* Ba5AuTa24O66 in C2: r²SCAN cell volume per atom 13.4 Å3/atom
* ZnZrSi(101) surface in Pnma: r²SCAN work function 4.70 eV
* CoHoGe2 in Cmcm: r²SCAN bulk modulus K 117 GPa
* V3CaO6 in C2/m: r²SCAN density 3.99 g/cm3, signed distance to the hull of all other phases (positive above) 37 meV atom⁻¹, E_coh per atom 6.12 eV/atom